Simulation summary

Within r2SCAN, Y4In3Ga [P4/mmm] (remark: metallic, and in good metals electrons carry most of the heat) is found to have a Pugh ratio (K/G) of 2.43, a longitudinal elastic wave velocity (vl) of 3.96 km s⁻¹, a transverse sound velocity of 2.04 km s⁻¹, an average speed of sound of 2.29 km s⁻¹, a ΘD of 231 K and a lower limit of lattice thermal conductivity of 0.52 W m-1 K-1.
La2FeInO6 [P21/c] was studied in r²SCAN+U, where its Pugh ratio (K/G) equals 2.35, its longitudinal elastic wave velocity (vl) equals 6.19 km s⁻¹, its transverse sound velocity equals 3.23 km s⁻¹, its average speed of sound equals 3.61 km s⁻¹, its ΘD equals 455 K and its lower limit of lattice thermal conductivity equals 1.3 W m-1 K-1.
tetragonal La₂Pd₄SnSi₃ [P-4m2] was studied in r2SCAN (remark: metallic, and in good metals electrons carry most of the heat), where its Pugh ratio (K/G) equals 2.81, its longitudinal elastic wave velocity (vl) equals 4.79 km s⁻¹, its transverse sound velocity equals 2.35 km s⁻¹, its average speed of sound equals 2.64 km s⁻¹, its ΘD equals 292 K and its lower limit of lattice thermal conductivity equals 0.73 W m-1 K-1.
Within r2SCAN, AgGeTaO5 [C2/c] is found to have a Pugh ratio (K/G) of 2.57, a longitudinal elastic wave velocity (vl) of 4.70 km s⁻¹, a transverse sound velocity of 2.38 km s⁻¹, an average speed of sound of 2.66 km s⁻¹, a ΘD of 336 K and a lower limit of lattice thermal conductivity of 0.94 W m-1 K-1.